Calculated properties

We ran r2SCAN meta-GGA on TaPd₂In in P4/mmm, No. 123 (remark: doubtful) and found that its resistivity from phonons at 300 K (in the basal plane) is 21.99 μΩ cm, its resistivity from phonons at 300 K (along c) is 21.05 μΩ cm, its electron-phonon coupling constant λ is 0.739 and its electrons' mean free path at 300 K is 5.468 nm.

We ran GGA-PBEsol on Be₂STe in I4̄2d, No. 122 (+2.4% biaxial strain parallel to (001)) and found that its lowest optical phonon at the zone centre (negative if imaginary) is 119.9 cm⁻¹, its mean electronic relative permittivity is 6.762, its long-wavelength refractive index (mean over directions) is 2.600 and its birefringence (extraordinary less ordinary index) is -0.032.

When MgY₂Ag in Fm3̄m, No. 225 is calculated with HSE06 hybrid DFT, the volume is 26.0 Å³/atom.

When TiTaGe in I4/mmm, No. 139 is calculated with PET-OMat-S (machine-learned potential) (remark: without LO-TO splitting), the highest zone-center phonon frequency is 250 cm-1.

We ran PET-OMat-S (machine-learned potential) on MgSnO₃ (magnesium metastannate) in P2₁/m, No. 11 (remark: without LO-TO splitting) and found that its highest zone-center phonon frequency is 679 cm-1.

When SnTaGe₂ in P3m1, No. 156 is calculated with AM05, the density of states within about 0.4 eV of the Fermi level is 0.525 states/eV per atom.

When VInAsF₆ in P3, No. 143 (using the VInSbF₆ cell parameters) is calculated with MACE-MPA-0 (machine-learned potential), the lowest optical phonon at the zone centre (negative if imaginary) is 45.72 cm⁻¹.

When MgCd₂Zn₃S₆ in P3m1, No. 156 is calculated with HSE06 hybrid DFT, the calculated smallest direct gap is 2.682 eV.

We ran MACE-MPA-0 (machine-learned potential) on Sc₂SiGeO₇ in Cm, No. 8 and found that its bulk modulus is 148 GPa.

We ran GLLB-SC on YBi₃S₄Se₂ in Pm, No. 6 and found that its hole mass (harmonic mean over directions) is 0.582 m_e.

When Zr2Co in I4/mmm is calculated with N12, the density of states within about 0.2 eV of the Fermi level is 1.141 states/eV per atom, the mean Fermi velocity is 2.826 10⁵ m/s, the spin polarisation near the Fermi level is -11.95 %, the shear modulus (Hill average) is 38.72 GPa, the Young's modulus (Hill average) is 105.3 GPa and the elastic constant C11 is 222.7 GPa.

When InAl3PAs3 in Pmm2 (at 2 GPa) is calculated with DFT-LDA, the volume is 22.3 Å³/atom.

We ran HSE06 hybrid DFT on CdZnAlIn3O8 in R3m and found that its formation energy is -1.69 eV/atom.

We ran rigid-ion Morse (force field) on Ba₄Ge₃O₁₀ in I4/mmm, No. 139 (remark: without LO-TO splitting) and found that its highest zone-center phonon frequency is 718 cm-1.

We ran GGA-PBEsol on HfAlB₄ in P6/mmm, No. 191 (1/1 SL) and found that its resistivity from phonons at 300 K (in the basal plane) is 10.44 μΩ cm, its resistivity from phonons at 300 K (along c) is 11.39 μΩ cm, its electron-phonon coupling constant λ is 0.367 and its electrons' mean free path at 300 K is 12.69 nm.

We ran r2SCAN meta-GGA on Ru₅Ag₃ in Amm2, No. 38 and found that its volume is 15.2 Å³/atom.

We ran GGA-PBEsol on Li2YInSeS3 in Pm and found that its formation energy is -1.37 eV/atom.

We ran HLE17 on SrNiF₆ in R3̄m, No. 166 (under 8 GPa) and found that its calculated smallest direct gap is 1.816 eV.

When Na2ScSbS4 in P2/m is calculated with MACE-MPA-0 (machine-learned potential), the volume is 22.0 Å³/atom.

When MgAl2Se4 in I-42m is calculated with DFT-LDA (remark: without LO-TO splitting), the highest zone-center phonon frequency is 416 cm-1.

When Sr₂Pd₃Ge in R3̄m, No. 166 is calculated with HSE06 hybrid DFT, the elastic constant C33 is 144.6 GPa, the elastic constant C44 is 11.52 GPa, the Poisson's ratio (Hill average) is 0.364, the longitudinal speed of sound in a polycrystal is 3.774 km/s, the transverse speed of sound in a polycrystal is 1.746 km/s and the elastic Debye temperature is 213.8 K.

We ran PET-OMat-S (machine-learned potential) on Cu₂B₂S₃Se in C2, No. 5 (+1% biaxial strain parallel to (001)) and found that its energy relative to the unstrained cell is 1.791 meV/atom and its mean in-plane stress, positive in tension is 1.871 GPa.

We ran GGA-PBEsol on Nb₃Sb in Pm3̄n, No. 223 (+2.4% biaxial (110) strain at constant perpendicular cell length) and found that its density of states within about 0.2 eV of the Fermi level is 0.614 states/eV per atom, its energy relative to the unstrained cell is 25.87 meV/atom and its mean in-plane stress, positive in tension is 9.064 GPa.

We ran r2SCAN meta-GGA on CaLaAuCu in F-43m and found that its density of states within about 0.2 eV of the Fermi level is 0.677 states/eV per atom, its mean Fermi velocity is 4.849 10⁵ m/s, its shear modulus (Hill average) is 23.30 GPa, its Young's modulus (Hill average) is 61.84 GPa, its elastic constant C11 is 89.74 GPa and its elastic constant C12 is 44.42 GPa.